{"compound": "B19 AuTi", "system": "-0.75% uniaxial strain along [010]", "method": "r2SCAN", "distance from gold to the furthest atom in its first coordination sphere [Å]": 2.961, "mean ε_trans [%]": 0.246}
{"compound": "TaWZr2C4", "space_group": "R-3m", "method": "r2SCAN", "volume per atom [Å^3/atom]": 11.8}